DFT results

reaction Al(C2H5)2(Cp)* → Al(C2H5)(Cp)* + C2H5* on Al-terminated NiAl(100); rev-vdW-DF2 (remark: this method puts whole depositions too far uphill; an adsorbate's ring lies on the surface, and has nearly left its metal); energy of reaction with all species adsorbed separately: -0.33 eV
reaction Hf(N(CH3)2)CpN* + H* → HfCpN* + HN(CH3)2* on Hf/N-terminated HfN(100); optB88-vdW//rev-vdW-DF2 (remark: this method puts whole depositions too far uphill); energy of reaction with all species adsorbed separately: 1.49 eV